formula & space group & functional & remark & mixing energy relative to CaPb$_{2}$Br$_{6}$ and CaPb$_{2}$Cl$_{6}$ in the C2/m structure [meV atom⁻¹] \\
\hline
CaPb$_{2}$BrCl$_{5}$ & Cm & LDA & doubtful: it includes the strain energy of another functional's geometry & 2.166 \\